Calculated properties

According to r2SCAN on r2SCAN+rVV10 geometries, N-doped γ-InSe (space group R3m), 2% N on the Se sublattice, 3.4×10²⁰ cm⁻³ (bulk layered, fixed cell of the undoped crystal (r2SCAN+rVV10), periodic neutral dopants, lower-half site (along z) with 3 In nearest neighbors, 3m site, SOC excluded) (remark: not checked against measurements; another form is close in energy, and other methods may prefer it; its carriers are neither clearly free nor bound; the valence band edge is ill-defined) has a calculated band center of the minority-spin N p states within the gap relative to E_VBM of 0.14 eV, a calculated minimum energy of the minority-spin N p impurity band in the band gap, measured from the valence-band edge of 0.08 eV, a calculated maximum energy of the minority-spin N p-derived gap states above the VBM of 0.18 eV, a fractional occupation of the minority-spin N p level within the gap of 2.0 % and a fraction on the nitrogen atom of the minority-spin N p level in the gap of 36 %.